Formula  Symmetry  System  Theory  Remark  Result
Cd2Zn2TeSe3(11-1) surface  C2, No. 5  terminated by CdSe over ZnSe and, on the other side, terminated by Te over CdZn  r2SCAN+rVV10  -  mean surface energy 0.47 J/m²; mean tensile surface stress averaged over directions 0.3 N/m
MgGa2SiN4  I-42m, No. 121  -  r2SCAN with HSE06 band edges  -  p type limit above valence band 1.71 eV; n type limit below conduction band 0.39 eV
gallium(III) nitride  -  Ag_i, at the allowed chemical potentials that minimize its formation energy  r2SCAN with HSE06 band edges  further charges may be stable  formation energy with Fermi level at valence band top (charge +1) 5.20 eV; formation energy with Fermi level at valence band top (charge 0) 8.37 eV
Y2.167Sc3.833WO12  R-3, No. 148  randomly mixed alloy  r2SCAN meta-GGA  -  mean nearest neighbour distances (Y–O) 2.27 Å; mean nearest neighbour distances (Sc–O) 2.15 Å